DFT results

According to PBEsol ΔSCF on r2SCAN+rVV10 geometries, a surface Ti atom (bonded to 5 O, and to S of the adsorbate; 1.6 Å below the adsorbate-free surface's top heavy atom) beside intact adsorbed MeSH on hydroxyl-covered anatase TiO2(001) with a terminal OH density of 4.7 × 10¹⁴ cm⁻² (adsorbed at an areal density of 0.78/nm²) (remark: its lab check passed, but had no case like this; the real surface's full reconstruction is left out; its calibration, in a metal, may not carry over; less sure for a transition metal in a compound) has a Ti 2p3/2 binding energy (referenced to the vacuum level of the adsorbate-free surface, calibrated to one measured line) of 462.87 eV.